crystal & symmetry & theory & reflectance at 450 nm [%] & reflectance at 550 nm [%] & reflectance at 633 nm [%] & reflectance at 650 nm [%] \\
\hline
UScTc2 & P4/mmm & r²SCAN & 57 & 64 & 61 & 60 \\
YCoRu$_2$C & P4/mmm, No. 123 & r²SCAN & 49 & 50 & 50 & 50 \\
Mg$_2$InSn$_2$ & P4/mbm, No. 127 & r²SCAN & 80 & 82 & 81 & 80 \\
PtCd4 & Im-3m & r²SCAN & 63 & 69 & 72 & 72 \\
La6TeBr8 & R-3 & r2SCAN+rVV10 & 37 & 37 & 44 & 42 \\
Y$_6$Sn$_2$BiSe$_3$ & C2/m, No. 12 & r2SCAN+rVV10 & 38 & 38 & 37 & 37 \\
Hf5RuRh4 & P4/mmm & r²SCAN & 33 & 34 & 48 & 51 \\
Ti$_6$MnP$_2$ & P$\bar{6}$2m, No. 189 & r²SCAN & 48 & 54 & 59 & 60 \\
Ti2PdN & Cmcm & r²SCAN & 53 & 54 & 55 & 56 \\
YNiSn2 & Immm & r²SCAN & 49 & 51 & 53 & 53 \\
LaRhAs2 & R-3m & r²SCAN & 44 & 48 & 51 & 51 \\
Y$_2$MgPt$_4$Ga$_3$ & P$\bar{4}$m2, No. 115 & r²SCAN & 37 & 51 & 61 & 62 \\